Relaxed structures from a DFT study of these cases:
- a 2-atom In cluster on bare wurtzite ZnO(10-10)
- a single In adatom on bare wurtzite ZnO(10-10)
- a 3-atom In cluster on bare wurtzite ZnO(10-10)
- a 4-atom In cluster on bare wurtzite ZnO(10-10)

They can include metastable forms and reference structures, such as a clean host or a free molecule. Learned potentials proposed many of the starting structures, and made any amorphous part.

A slab (In3O64Zn64, net moment 1 μB), relaxed in r2SCAN+rVV10 with the first 64 atoms held:
131
Lattice="12.9027 0 0 0 10.3924 0 0 0 27.8" pbc="T T F"
O 1.607 1.972 2
O 4.833 1.972 2
O 8.059 1.972 2
O 11.284 1.972 2
O 1.607 7.168 2
O 4.833 7.168 2
O 8.059 7.168 2
O 11.284 7.168 2
Zn 1.607 0.163 2.344
Zn 4.833 0.163 2.344
Zn 8.059 0.163 2.344
Zn 11.284 0.163 2.344
Zn 1.607 5.359 2.344
Zn 4.833 5.359 2.344
Zn 8.059 5.359 2.344
Zn 11.284 5.359 2.344
Zn 3.22 2.578 2.815
Zn 6.446 2.578 2.815
Zn 9.671 2.578 2.815
Zn 12.897 2.578 2.815
Zn 3.22 7.774 2.815
Zn 6.446 7.774 2.815
Zn 9.671 7.774 2.815
Zn 12.897 7.774 2.815
O 3.22 4.541 2.964
O 6.446 4.541 2.964
O 9.671 4.541 2.964
O 12.897 4.541 2.964
O 3.22 9.737 2.964
O 6.446 9.737 2.964
O 9.671 9.737 2.964
O 12.897 9.737 2.964
O 3.22 1.941 4.765
O 6.446 1.941 4.765
O 9.671 1.941 4.765
O 12.897 1.941 4.765
O 3.22 7.137 4.765
O 6.446 7.137 4.765
O 9.671 7.137 4.765
O 12.897 7.137 4.765
Zn 3.22 5.179 4.878
Zn 6.446 5.179 4.878
Zn 9.671 5.179 4.878
Zn 12.897 5.179 4.878
Zn 3.22 10.376 4.878
Zn 6.446 10.376 4.878
Zn 9.671 10.376 4.878
Zn 12.897 10.376 4.878
Zn 1.607 2.556 5.675
Zn 4.833 2.556 5.675
Zn 8.059 2.556 5.675
Zn 11.284 2.556 5.675
Zn 1.607 7.752 5.675
Zn 4.833 7.752 5.675
Zn 8.059 7.752 5.675
Zn 11.284 7.752 5.675
O 1.607 4.53 5.758
O 4.833 4.53 5.758
O 8.059 4.53 5.758
O 11.284 4.53 5.758
O 1.607 9.726 5.758
O 4.833 9.726 5.758
O 8.059 9.726 5.758
O 11.284 9.726 5.758
O 1.637 1.93 7.542
O 1.616 7.136 7.547
O 11.265 7.133 7.548
O 4.812 1.944 7.574
O 8.061 1.933 7.573
O 11.282 1.941 7.561
Zn 1.641 5.174 7.607
Zn 11.248 5.168 7.612
O 4.806 7.137 7.584
O 8.065 7.134 7.579
Zn 1.647 10.359 7.613
Zn 4.836 10.356 7.642
Zn 11.255 10.366 7.616
Zn 4.826 5.158 7.655
Zn 8.066 5.155 7.656
Zn 8.064 10.343 7.655
Zn 0.031 2.544 8.435
Zn 6.434 2.577 8.447
O 12.895 4.506 8.43
Zn 12.895 7.787 8.412
Zn 3.196 2.601 8.501
Zn 9.675 2.571 8.459
Zn 3.185 7.753 8.523
Zn 6.434 7.771 8.454
Zn 9.686 7.778 8.484
O -0.001 9.745 8.465
O 6.447 4.54 8.565
O 9.686 4.536 8.602
O 3.205 4.568 8.597
O 3.224 9.724 8.561
O 6.446 9.735 8.563
O 9.684 9.743 8.591
Zn 0.035 5.18 10.232
O 0.036 1.944 10.323
O 12.888 7.128 10.25
Zn 12.881 10.363 10.312
Zn 3.234 0.004 10.448
O 6.439 1.938 10.372
O 9.708 1.935 10.393
O 3.175 1.975 10.386
O 3.118 7.146 10.446
O 6.426 7.144 10.384
O 9.695 7.136 10.39
Zn 3.159 5.164 10.549
Zn 6.442 5.171 10.519
Zn 9.709 5.174 10.543
Zn 9.729 10.338 10.544
Zn 6.446 10.355 10.518
Zn 8.063 2.74 10.966
Zn 11.34 2.744 10.955
Zn 4.811 2.756 10.979
Zn 4.776 7.931 10.989
Zn 8.06 7.942 10.986
Zn 11.317 7.765 11.236
O 4.807 4.575 11.321
O 8.081 4.556 11.317
Zn 1.488 7.824 11.332
O 1.582 9.769 11.292
O 4.812 9.755 11.319
O 8.084 9.761 11.318
O 1.494 4.528 11.363
O 11.409 4.581 11.366
O 11.383 9.728 11.353
Zn 1.604 2.587 11.466
In 1.184 0.556 13.169
In 0.095 5.035 13.176
In 12.261 8.733 13.515

A slab (In3O64Zn64, net moment 1 μB), relaxed in r2SCAN+rVV10 with the first 64 atoms held:
131
Lattice="12.9027 0 0 0 10.3924 0 0 0 27.8" pbc="T T F"
O 1.607 1.972 2
O 4.833 1.972 2
O 8.059 1.972 2
O 11.284 1.972 2
O 1.607 7.168 2
O 4.833 7.168 2
O 8.059 7.168 2
O 11.284 7.168 2
Zn 1.607 0.163 2.344
Zn 4.833 0.163 2.344
Zn 8.059 0.163 2.344
Zn 11.284 0.163 2.344
Zn 1.607 5.359 2.344
Zn 4.833 5.359 2.344
Zn 8.059 5.359 2.344
Zn 11.284 5.359 2.344
Zn 3.22 2.578 2.815
Zn 6.446 2.578 2.815
Zn 9.671 2.578 2.815
Zn 12.897 2.578 2.815
Zn 3.22 7.774 2.815
Zn 6.446 7.774 2.815
Zn 9.671 7.774 2.815
Zn 12.897 7.774 2.815
O 3.22 4.541 2.964
O 6.446 4.541 2.964
O 9.671 4.541 2.964
O 12.897 4.541 2.964
O 3.22 9.737 2.964
O 6.446 9.737 2.964
O 9.671 9.737 2.964
O 12.897 9.737 2.964
O 3.22 1.941 4.765
O 6.446 1.941 4.765
O 9.671 1.941 4.765
O 12.897 1.941 4.765
O 3.22 7.137 4.765
O 6.446 7.137 4.765
O 9.671 7.137 4.765
O 12.897 7.137 4.765
Zn 3.22 5.179 4.878
Zn 6.446 5.179 4.878
Zn 9.671 5.179 4.878
Zn 12.897 5.179 4.878
Zn 3.22 10.376 4.878
Zn 6.446 10.376 4.878
Zn 9.671 10.376 4.878
Zn 12.897 10.376 4.878
Zn 1.607 2.556 5.675
Zn 4.833 2.556 5.675
Zn 8.059 2.556 5.675
Zn 11.284 2.556 5.675
Zn 1.607 7.752 5.675
Zn 4.833 7.752 5.675
Zn 8.059 7.752 5.675
Zn 11.284 7.752 5.675
O 1.607 4.53 5.758
O 4.833 4.53 5.758
O 8.059 4.53 5.758
O 11.284 4.53 5.758
O 1.607 9.726 5.758
O 4.833 9.726 5.758
O 8.059 9.726 5.758
O 11.284 9.726 5.758
O 1.597 1.931 7.549
O 4.838 1.94 7.546
O 4.85 7.129 7.545
O 8.033 1.945 7.58
O 11.287 1.938 7.573
Zn 1.584 5.17 7.618
Zn 4.861 5.166 7.613
Zn 8.064 5.161 7.642
O 1.615 7.138 7.563
O 8.041 7.138 7.572
O 11.288 7.126 7.571
Zn 1.583 10.354 7.625
Zn 4.848 10.369 7.612
Zn 8.058 10.36 7.642
Zn 11.291 5.146 7.656
Zn 11.289 10.351 7.652
Zn 3.22 2.577 8.434
Zn 9.663 7.774 8.445
Zn 0.01 2.579 8.47
Zn 6.409 2.571 8.504
Zn 9.662 2.575 8.45
O 3.225 4.54 8.477
Zn 0.003 7.761 8.461
Zn 3.254 7.751 8.459
Zn 6.421 7.788 8.489
O 3.224 9.714 8.478
O 0.01 4.544 8.588
O 6.445 4.539 8.559
O 9.672 4.538 8.566
O -0.001 9.724 8.578
O 9.668 9.737 8.561
O 6.436 9.755 8.563
O 3.226 1.935 10.279
Zn 3.2 5.159 10.322
O 3.258 7.134 10.348
Zn 3.218 10.365 10.319
O 9.649 1.946 10.379
O 12.901 1.937 10.368
O 6.364 1.958 10.418
Zn 6.452 5.199 10.449
O 0.035 7.115 10.39
O 9.665 7.135 10.368
O 6.402 7.168 10.376
Zn 0.054 5.133 10.542
Zn 9.673 5.163 10.519
Zn 0.011 10.36 10.527
Zn 6.428 10.372 10.474
Zn 9.664 10.364 10.515
Zn 8.011 2.747 10.98
Zn 11.28 2.748 10.98
Zn 8.037 7.949 10.974
Zn 11.3 7.928 10.961
Zn 1.657 7.963 10.967
Zn 1.619 2.531 11.221
O 4.806 4.562 11.315
O 8.035 4.568 11.323
O 11.308 4.565 11.323
O 4.785 9.729 11.339
O 11.289 9.742 11.312
O 1.675 9.784 11.335
O 8.03 9.768 11.323
Zn 4.749 2.614 11.359
O 1.705 4.506 11.362
Zn 4.835 7.785 11.462
In 4.401 5.773 13.167
In 4.189 0.291 13.269
In 2.562 3.546 13.476

A slab (In3O64Zn64, net moment 1 μB), relaxed in r2SCAN+rVV10 with the first 64 atoms held:
131
Lattice="12.9027 0 0 0 10.3924 0 0 0 27.8" pbc="T T F"
O 1.607 1.972 2
O 4.833 1.972 2
O 8.059 1.972 2
O 11.284 1.972 2
O 1.607 7.168 2
O 4.833 7.168 2
O 8.059 7.168 2
O 11.284 7.168 2
Zn 1.607 0.163 2.344
Zn 4.833 0.163 2.344
Zn 8.059 0.163 2.344
Zn 11.284 0.163 2.344
Zn 1.607 5.359 2.344
Zn 4.833 5.359 2.344
Zn 8.059 5.359 2.344
Zn 11.284 5.359 2.344
Zn 3.22 2.578 2.815
Zn 6.446 2.578 2.815
Zn 9.671 2.578 2.815
Zn 12.897 2.578 2.815
Zn 3.22 7.774 2.815
Zn 6.446 7.774 2.815
Zn 9.671 7.774 2.815
Zn 12.897 7.774 2.815
O 3.22 4.541 2.964
O 6.446 4.541 2.964
O 9.671 4.541 2.964
O 12.897 4.541 2.964
O 3.22 9.737 2.964
O 6.446 9.737 2.964
O 9.671 9.737 2.964
O 12.897 9.737 2.964
O 3.22 1.941 4.765
O 6.446 1.941 4.765
O 9.671 1.941 4.765
O 12.897 1.941 4.765
O 3.22 7.137 4.765
O 6.446 7.137 4.765
O 9.671 7.137 4.765
O 12.897 7.137 4.765
Zn 3.22 5.179 4.878
Zn 6.446 5.179 4.878
Zn 9.671 5.179 4.878
Zn 12.897 5.179 4.878
Zn 3.22 10.376 4.878
Zn 6.446 10.376 4.878
Zn 9.671 10.376 4.878
Zn 12.897 10.376 4.878
Zn 1.607 2.556 5.675
Zn 4.833 2.556 5.675
Zn 8.059 2.556 5.675
Zn 11.284 2.556 5.675
Zn 1.607 7.752 5.675
Zn 4.833 7.752 5.675
Zn 8.059 7.752 5.675
Zn 11.284 7.752 5.675
O 1.607 4.53 5.758
O 4.833 4.53 5.758
O 8.059 4.53 5.758
O 11.284 4.53 5.758
O 1.607 9.726 5.758
O 4.833 9.726 5.758
O 8.059 9.726 5.758
O 11.284 9.726 5.758
O 11.299 1.927 7.549
O 1.601 1.943 7.568
O 4.829 1.941 7.566
O 8.061 1.94 7.559
Zn 1.616 5.153 7.645
Zn 4.837 5.163 7.644
Zn 8.043 5.167 7.617
Zn 11.289 5.176 7.619
O 1.606 7.127 7.568
O 4.852 7.134 7.568
O 8.055 7.128 7.552
O 11.261 7.141 7.57
Zn 11.293 10.343 7.637
Zn 1.608 10.356 7.639
Zn 4.824 10.352 7.638
Zn 8.056 10.355 7.634
Zn 9.693 2.545 8.442
Zn 3.216 2.587 8.446
Zn 6.45 2.562 8.447
Zn 3.231 7.771 8.445
Zn 12.886 7.769 8.446
Zn 12.883 2.583 8.46
O 9.665 4.516 8.508
Zn 6.475 7.797 8.485
Zn 9.633 7.794 8.485
O 9.673 9.749 8.533
O 6.439 9.757 8.539
O 3.227 4.548 8.579
O 6.457 4.529 8.57
O 12.887 4.548 8.56
O 0.001 9.728 8.55
O 3.215 9.732 8.552
O 9.687 1.935 10.338
Zn 9.69 5.196 10.333
O 6.46 1.944 10.373
O 3.22 1.951 10.365
O 12.897 1.952 10.358
O 3.226 7.135 10.368
O 9.639 7.137 10.365
O 12.873 7.128 10.374
O 6.472 7.16 10.361
Zn 0.003 5.163 10.474
Zn 3.235 5.174 10.536
Zn 6.428 5.218 10.454
Zn 6.46 10.336 10.491
Zn 9.639 10.33 10.479
Zn 0.005 10.367 10.486
Zn 3.218 10.369 10.497
Zn 8.084 2.696 10.999
Zn 1.605 2.757 10.99
Zn 4.839 2.752 10.979
Zn 1.599 7.947 10.963
Zn 4.855 7.963 10.972
Zn 11.243 7.971 10.967
Zn 11.293 2.514 11.247
O 11.248 4.537 11.307
O 1.597 4.573 11.344
O 8.053 9.723 11.295
O 1.608 9.757 11.316
O 4.83 9.777 11.315
O 11.284 9.786 11.3
O 4.87 4.564 11.351
O 8.093 4.555 11.355
Zn 8.033 7.854 11.467
In 8.373 5.846 13.169
In 10.839 4.011 13.419
In 9.335 4.752 15.871

A slab (In3O64Zn64), relaxed in PBEsol with the first 64 atoms held:
131
Lattice="12.9027 0 0 0 10.3924 0 0 0 27.8" pbc="T T F"
O 1.607 1.972 2
O 4.833 1.972 2
O 8.059 1.972 2
O 11.284 1.972 2
O 1.607 7.168 2
O 4.833 7.168 2
O 8.059 7.168 2
O 11.284 7.168 2
Zn 1.607 0.163 2.344
Zn 4.833 0.163 2.344
Zn 8.059 0.163 2.344
Zn 11.284 0.163 2.344
Zn 1.607 5.359 2.344
Zn 4.833 5.359 2.344
Zn 8.059 5.359 2.344
Zn 11.284 5.359 2.344
Zn 3.22 2.578 2.815
Zn 6.446 2.578 2.815
Zn 9.671 2.578 2.815
Zn 12.897 2.578 2.815
Zn 3.22 7.774 2.815
Zn 6.446 7.774 2.815
Zn 9.671 7.774 2.815
Zn 12.897 7.774 2.815
O 3.22 4.541 2.964
O 6.446 4.541 2.964
O 9.671 4.541 2.964
O 12.897 4.541 2.964
O 3.22 9.737 2.964
O 6.446 9.737 2.964
O 9.671 9.737 2.964
O 12.897 9.737 2.964
O 3.22 1.941 4.765
O 6.446 1.941 4.765
O 9.671 1.941 4.765
O 12.897 1.941 4.765
O 3.22 7.137 4.765
O 6.446 7.137 4.765
O 9.671 7.137 4.765
O 12.897 7.137 4.765
Zn 3.22 5.179 4.878
Zn 6.446 5.179 4.878
Zn 9.671 5.179 4.878
Zn 12.897 5.179 4.878
Zn 3.22 10.376 4.878
Zn 6.446 10.376 4.878
Zn 9.671 10.376 4.878
Zn 12.897 10.376 4.878
Zn 1.607 2.556 5.675
Zn 4.833 2.556 5.675
Zn 8.059 2.556 5.675
Zn 11.284 2.556 5.675
Zn 1.607 7.752 5.675
Zn 4.833 7.752 5.675
Zn 8.059 7.752 5.675
Zn 11.284 7.752 5.675
O 1.607 4.53 5.758
O 4.833 4.53 5.758
O 8.059 4.53 5.758
O 11.284 4.53 5.758
O 1.607 9.726 5.758
O 4.833 9.726 5.758
O 8.059 9.726 5.758
O 11.284 9.726 5.758
O 1.631 1.938 7.559
O 4.808 1.944 7.587
O 8.055 1.93 7.58
O 11.283 1.944 7.577
Zn 1.648 5.179 7.603
Zn 11.239 5.165 7.608
O 1.618 7.15 7.569
O 4.833 7.13 7.579
O 8.07 7.13 7.584
O 11.262 7.135 7.563
Zn 1.64 10.367 7.613
Zn 4.833 10.358 7.647
Zn 11.256 10.367 7.617
Zn 4.837 5.147 7.651
Zn 8.06 5.15 7.652
Zn 8.056 10.341 7.653
Zn 0.025 2.563 8.438
O 12.896 4.529 8.45
Zn 12.88 7.801 8.392
Zn 3.198 2.607 8.504
Zn 6.434 2.578 8.457
Zn 9.665 2.574 8.459
Zn 3.229 7.781 8.464
Zn 6.451 7.776 8.458
Zn 9.676 7.787 8.486
O 0.002 9.761 8.528
O 6.449 4.543 8.595
O 9.683 4.541 8.621
O 3.208 4.575 8.614
O 3.208 9.749 8.618
O 6.44 9.741 8.597
O 9.684 9.752 8.615
Zn 0.03 5.202 10.242
O 12.896 7.166 10.289
Zn 12.86 0.032 10.356
O 6.432 1.946 10.398
O 9.691 1.946 10.412
O 0.037 1.991 10.363
O 3.161 2.011 10.421
O 6.442 7.144 10.399
O 9.691 7.149 10.411
O 3.194 7.163 10.413
Zn 3.23 0.053 10.505
Zn 3.187 5.18 10.548
Zn 6.444 5.174 10.545
Zn 9.677 5.186 10.544
Zn 6.443 10.372 10.548
Zn 9.694 10.36 10.547
Zn 11.31 2.788 10.93
Zn 4.818 2.792 10.982
Zn 8.05 2.772 10.978
Zn 1.579 7.978 10.974
Zn 4.833 7.99 10.98
Zn 8.056 7.976 10.989
Zn 11.297 7.795 11.223
Zn 1.611 2.706 11.446
O 1.498 4.64 11.408
O 4.808 4.6 11.378
O 8.077 4.577 11.382
O 11.397 4.617 11.39
O 1.547 9.816 11.443
O 4.798 9.795 11.385
O 8.075 9.783 11.384
O 11.361 9.765 11.417
In 1.1 0.815 13.238
In 12.884 4.997 13.184
In 12.255 8.922 13.442

A slab (In3O64Zn64), relaxed in rev-vdW-DF2 with the first 64 atoms held:
131
Lattice="12.9027 0 0 0 10.3924 0 0 0 27.8" pbc="T T F"
O 1.607 1.972 2
O 4.833 1.972 2
O 8.059 1.972 2
O 11.284 1.972 2
O 1.607 7.168 2
O 4.833 7.168 2
O 8.059 7.168 2
O 11.284 7.168 2
Zn 1.607 0.163 2.344
Zn 4.833 0.163 2.344
Zn 8.059 0.163 2.344
Zn 11.284 0.163 2.344
Zn 1.607 5.359 2.344
Zn 4.833 5.359 2.344
Zn 8.059 5.359 2.344
Zn 11.284 5.359 2.344
Zn 3.22 2.578 2.815
Zn 6.446 2.578 2.815
Zn 9.671 2.578 2.815
Zn 12.897 2.578 2.815
Zn 3.22 7.774 2.815
Zn 6.446 7.774 2.815
Zn 9.671 7.774 2.815
Zn 12.897 7.774 2.815
O 3.22 4.541 2.964
O 6.446 4.541 2.964
O 9.671 4.541 2.964
O 12.897 4.541 2.964
O 3.22 9.737 2.964
O 6.446 9.737 2.964
O 9.671 9.737 2.964
O 12.897 9.737 2.964
O 3.22 1.941 4.765
O 6.446 1.941 4.765
O 9.671 1.941 4.765
O 12.897 1.941 4.765
O 3.22 7.137 4.765
O 6.446 7.137 4.765
O 9.671 7.137 4.765
O 12.897 7.137 4.765
Zn 3.22 5.179 4.878
Zn 6.446 5.179 4.878
Zn 9.671 5.179 4.878
Zn 12.897 5.179 4.878
Zn 3.22 10.376 4.878
Zn 6.446 10.376 4.878
Zn 9.671 10.376 4.878
Zn 12.897 10.376 4.878
Zn 1.607 2.556 5.675
Zn 4.833 2.556 5.675
Zn 8.059 2.556 5.675
Zn 11.284 2.556 5.675
Zn 1.607 7.752 5.675
Zn 4.833 7.752 5.675
Zn 8.059 7.752 5.675
Zn 11.284 7.752 5.675
O 1.607 4.53 5.758
O 4.833 4.53 5.758
O 8.059 4.53 5.758
O 11.284 4.53 5.758
O 1.607 9.726 5.758
O 4.833 9.726 5.758
O 8.059 9.726 5.758
O 11.284 9.726 5.758
O 1.632 1.935 7.577
O 4.81 1.945 7.608
O 8.054 1.931 7.599
O 11.284 1.944 7.596
Zn 1.647 5.168 7.629
Zn 11.24 5.154 7.633
O 4.833 7.131 7.599
O 8.069 7.132 7.604
O 11.265 7.134 7.583
O 1.614 7.15 7.592
Zn 1.639 10.352 7.64
Zn 11.258 10.355 7.643
Zn 4.837 5.138 7.679
Zn 8.059 5.141 7.68
Zn 4.834 10.349 7.673
Zn 8.054 10.332 7.678
Zn 0.027 2.545 8.497
Zn 6.434 2.563 8.519
Zn 9.665 2.561 8.514
O 12.896 4.526 8.507
Zn 3.228 7.763 8.524
Zn 6.45 7.761 8.521
Zn 9.677 7.769 8.543
Zn 12.878 7.78 8.466
Zn 3.198 2.591 8.562
O 0.001 9.754 8.584
O 6.449 4.541 8.655
O 9.683 4.539 8.677
O 3.208 4.572 8.669
O 3.211 9.744 8.668
O 6.441 9.74 8.656
O 9.682 9.748 8.666
Zn 0.026 5.177 10.322
Zn 12.869 0.002 10.437
O 0.047 1.976 10.432
O 12.882 7.156 10.385
O 6.435 1.939 10.473
O 9.686 1.936 10.479
O 3.16 2.002 10.494
O 6.442 7.138 10.475
O 9.695 7.141 10.479
O 3.197 7.15 10.485
Zn 3.229 0.031 10.574
Zn 3.187 5.157 10.627
Zn 6.443 5.158 10.625
Zn 9.684 5.167 10.624
Zn 9.69 10.338 10.615
Zn 6.445 10.353 10.629
Zn 8.052 2.743 11.134
Zn 11.315 2.74 11.066
Zn 4.817 2.755 11.135
Zn 1.577 7.937 11.121
Zn 8.062 7.937 11.144
Zn 4.83 7.958 11.137
Zn 11.291 7.765 11.378
O 1.494 4.625 11.515
O 4.809 4.585 11.496
O 8.08 4.569 11.498
O 11.401 4.588 11.502
O 1.557 9.796 11.542
O 4.797 9.787 11.5
O 8.077 9.767 11.503
O 11.359 9.764 11.521
Zn 1.611 2.671 11.573
In 12.894 4.97 13.328
In 1.134 0.733 13.392
In 12.018 8.974 13.671

A slab (In3O64Zn64, net moment 1 μB), relaxed in PBEsol with the first 64 atoms held:
131
Lattice="12.9027 0 0 0 10.3924 0 0 0 27.8" pbc="T T F"
O 1.607 1.972 2
O 4.833 1.972 2
O 8.059 1.972 2
O 11.284 1.972 2
O 1.607 7.168 2
O 4.833 7.168 2
O 8.059 7.168 2
O 11.284 7.168 2
Zn 1.607 0.163 2.344
Zn 4.833 0.163 2.344
Zn 8.059 0.163 2.344
Zn 11.284 0.163 2.344
Zn 1.607 5.359 2.344
Zn 4.833 5.359 2.344
Zn 8.059 5.359 2.344
Zn 11.284 5.359 2.344
Zn 3.22 2.578 2.815
Zn 6.446 2.578 2.815
Zn 9.671 2.578 2.815
Zn 12.897 2.578 2.815
Zn 3.22 7.774 2.815
Zn 6.446 7.774 2.815
Zn 9.671 7.774 2.815
Zn 12.897 7.774 2.815
O 3.22 4.541 2.964
O 6.446 4.541 2.964
O 9.671 4.541 2.964
O 12.897 4.541 2.964
O 3.22 9.737 2.964
O 6.446 9.737 2.964
O 9.671 9.737 2.964
O 12.897 9.737 2.964
O 3.22 1.941 4.765
O 6.446 1.941 4.765
O 9.671 1.941 4.765
O 12.897 1.941 4.765
O 3.22 7.137 4.765
O 6.446 7.137 4.765
O 9.671 7.137 4.765
O 12.897 7.137 4.765
Zn 3.22 5.179 4.878
Zn 6.446 5.179 4.878
Zn 9.671 5.179 4.878
Zn 12.897 5.179 4.878
Zn 3.22 10.376 4.878
Zn 6.446 10.376 4.878
Zn 9.671 10.376 4.878
Zn 12.897 10.376 4.878
Zn 1.607 2.556 5.675
Zn 4.833 2.556 5.675
Zn 8.059 2.556 5.675
Zn 11.284 2.556 5.675
Zn 1.607 7.752 5.675
Zn 4.833 7.752 5.675
Zn 8.059 7.752 5.675
Zn 11.284 7.752 5.675
O 1.607 4.53 5.758
O 4.833 4.53 5.758
O 8.059 4.53 5.758
O 11.284 4.53 5.758
O 1.607 9.726 5.758
O 4.833 9.726 5.758
O 8.059 9.726 5.758
O 11.284 9.726 5.758
O 1.601 1.941 7.571
O 4.832 1.937 7.57
O 8.061 1.936 7.563
O 11.295 1.928 7.557
Zn 1.613 5.15 7.648
Zn 4.833 5.159 7.649
Zn 8.045 5.162 7.625
Zn 11.289 5.17 7.625
O 1.608 7.125 7.57
O 4.853 7.131 7.572
O 8.056 7.126 7.558
O 11.264 7.137 7.573
Zn 4.829 10.346 7.644
Zn 8.055 10.349 7.64
Zn 11.289 10.341 7.642
Zn 1.611 10.353 7.643
Zn 12.888 7.771 8.448
Zn 9.688 2.541 8.457
Zn 3.217 2.582 8.452
Zn 6.452 2.558 8.46
Zn 12.884 2.577 8.47
O 9.667 4.514 8.529
Zn 3.233 7.768 8.453
Zn 6.474 7.788 8.497
Zn 9.636 7.786 8.493
O 9.672 9.744 8.55
O 3.222 4.545 8.59
O 6.455 4.527 8.579
O 12.887 4.544 8.575
O 0.001 9.731 8.561
O 3.217 9.731 8.565
O 6.442 9.751 8.557
O 3.219 1.942 10.376
O 6.461 1.93 10.39
O 9.682 1.926 10.361
O 12.899 1.951 10.379
Zn 9.692 5.189 10.36
O 3.224 7.129 10.381
O 9.648 7.133 10.384
O 12.882 7.125 10.38
O 6.474 7.151 10.383
Zn 0.012 5.163 10.489
Zn 6.413 5.209 10.467
Zn 6.466 10.323 10.515
Zn 9.638 10.32 10.501
Zn 0.008 10.365 10.501
Zn 3.222 10.363 10.516
Zn 3.223 5.169 10.552
Zn 8.079 2.698 11.018
Zn 1.612 2.771 10.987
Zn 4.839 2.754 10.971
Zn 1.602 7.966 10.957
Zn 4.853 7.967 10.97
Zn 11.257 7.987 10.955
Zn 11.29 2.532 11.237
O 11.259 4.538 11.344
O 8.056 9.719 11.338
O 1.609 9.767 11.348
O 4.832 9.775 11.346
O 11.287 9.794 11.33
O 1.593 4.577 11.387
O 4.855 4.559 11.369
O 8.083 4.56 11.375
Zn 8.043 7.848 11.461
In 8.364 5.847 13.199
In 10.803 4.021 13.449
In 9.268 4.691 15.888

A slab (In3O64Zn64, net moment 1 μB), relaxed in rev-vdW-DF2 with the first 64 atoms held:
131
Lattice="12.9027 0 0 0 10.3924 0 0 0 27.8" pbc="T T F"
O 1.607 1.972 2
O 4.833 1.972 2
O 8.059 1.972 2
O 11.284 1.972 2
O 1.607 7.168 2
O 4.833 7.168 2
O 8.059 7.168 2
O 11.284 7.168 2
Zn 1.607 0.163 2.344
Zn 4.833 0.163 2.344
Zn 8.059 0.163 2.344
Zn 11.284 0.163 2.344
Zn 1.607 5.359 2.344
Zn 4.833 5.359 2.344
Zn 8.059 5.359 2.344
Zn 11.284 5.359 2.344
Zn 3.22 2.578 2.815
Zn 6.446 2.578 2.815
Zn 9.671 2.578 2.815
Zn 12.897 2.578 2.815
Zn 3.22 7.774 2.815
Zn 6.446 7.774 2.815
Zn 9.671 7.774 2.815
Zn 12.897 7.774 2.815
O 3.22 4.541 2.964
O 6.446 4.541 2.964
O 9.671 4.541 2.964
O 12.897 4.541 2.964
O 3.22 9.737 2.964
O 6.446 9.737 2.964
O 9.671 9.737 2.964
O 12.897 9.737 2.964
O 3.22 1.941 4.765
O 6.446 1.941 4.765
O 9.671 1.941 4.765
O 12.897 1.941 4.765
O 3.22 7.137 4.765
O 6.446 7.137 4.765
O 9.671 7.137 4.765
O 12.897 7.137 4.765
Zn 3.22 5.179 4.878
Zn 6.446 5.179 4.878
Zn 9.671 5.179 4.878
Zn 12.897 5.179 4.878
Zn 3.22 10.376 4.878
Zn 6.446 10.376 4.878
Zn 9.671 10.376 4.878
Zn 12.897 10.376 4.878
Zn 1.607 2.556 5.675
Zn 4.833 2.556 5.675
Zn 8.059 2.556 5.675
Zn 11.284 2.556 5.675
Zn 1.607 7.752 5.675
Zn 4.833 7.752 5.675
Zn 8.059 7.752 5.675
Zn 11.284 7.752 5.675
O 1.607 4.53 5.758
O 4.833 4.53 5.758
O 8.059 4.53 5.758
O 11.284 4.53 5.758
O 1.607 9.726 5.758
O 4.833 9.726 5.758
O 8.059 9.726 5.758
O 11.284 9.726 5.758
O 1.622 1.942 7.589
O 4.855 1.946 7.599
O 8.048 1.924 7.562
O 11.286 1.938 7.585
Zn 8.043 5.156 7.647
Zn 11.294 5.162 7.65
O 1.604 7.127 7.595
O 4.844 7.133 7.591
O 8.054 7.132 7.582
O 11.268 7.139 7.595
Zn 1.607 5.142 7.683
Zn 4.822 5.147 7.667
Zn 1.616 10.342 7.668
Zn 4.835 10.349 7.669
Zn 8.054 10.332 7.665
Zn 11.285 10.338 7.667
Zn 9.643 2.542 8.499
Zn -0.001 2.575 8.486
Zn 3.242 2.571 8.514
Zn 3.229 7.761 8.511
Zn 6.463 7.777 8.544
Zn 12.887 7.757 8.513
Zn 6.483 2.536 8.568
O 6.446 4.523 8.605
O 9.673 4.528 8.582
Zn 9.641 7.763 8.551
O 0.001 9.732 8.615
O 3.222 9.737 8.627
O 9.673 9.734 8.607
O 6.442 9.751 8.625
O 3.216 4.547 8.656
O 12.879 4.55 8.66
O 9.616 1.95 10.397
O 0.04 1.953 10.421
Zn 9.665 5.141 10.447
O 6.46 7.129 10.442
O 3.25 1.949 10.458
O 6.525 1.956 10.496
Zn 6.41 5.156 10.5
O 3.221 7.131 10.455
O 9.651 7.111 10.467
O 12.863 7.124 10.469
Zn 3.228 5.161 10.639
Zn 12.878 5.156 10.614
Zn 9.626 10.348 10.561
Zn 0.017 10.355 10.571
Zn 3.232 10.358 10.597
Zn 6.471 10.353 10.598
Zn 11.276 2.564 11.098
Zn 4.891 2.728 11.126
Zn 1.646 2.763 11.12
Zn 1.596 7.938 11.103
Zn 4.856 7.954 11.103
Zn 11.238 7.994 11.089
O 8.057 4.574 11.447
O 11.281 9.819 11.429
O 11.22 4.493 11.53
O 1.585 4.582 11.502
O 4.859 4.56 11.501
Zn 8.034 7.842 11.493
O 8.062 9.721 11.453
O 1.613 9.762 11.459
O 4.842 9.776 11.469
Zn 8.113 2.56 11.552
In 8.152 5.808 13.317
In 10.546 3.784 13.602
In 7.813 2.816 14.408
